Computed values

When CSe2 (P4_2/mnm, no. 136) is calculated with TASK, the theoretical E_g (direct) is 3.274 eV. We ran DFT-r2SCAN on ordered NaSbSe0.5S1.5 (R-3m, no. 166) (remark: doubtful: the cell's symmetry or starting geometry may have kept it from a lower structure) and found that its heat of formation is -0.74 eV/atom.